DFT results

Q: What does HSE06 give for Mg2HgZnSe4 (I-42m) (remark: without LO-TO splitting)?
A: The ω_max(Γ) is 287 cm^-1.

Q: What does PET-OMat-S (machine-learned potential) give for K2ZnGeCl6 (R3)?
A: The bulk elastic modulus is 8 GPa.